Simulation summary

amorphous AlF$_{3}$ (a-AlF$_{3}$), reaction Al* + F* + HCOOH(g) → Al(HCOO)* + HF(g) at a top Al atom (originally bonded to 5 F), in-plane supercell area: 1.39 nm2 by RPBE//r²SCAN+rVV10 (remark: not checked against measurements; one site of one small amorphous model) -> reaction energy ΔE for taking up the ligand -0.13 eV
pristine amorphous Al$_{2}$O$_{3}$ surface, reaction Al(CH3COO)3* + 3 H* (on O) → Al vacancy holding 3 H + Al(CH3COO)3(g) at a top Al atom (originally bonded to 3 O), in-plane supercell area: 1.11 nm2 by rev-vdW-DF2//r²SCAN+rVV10 (remark: not checked against measurements; one patch of a glass that a learned potential made) -> ΔE$_{des}$ of the etch product 3.74 eV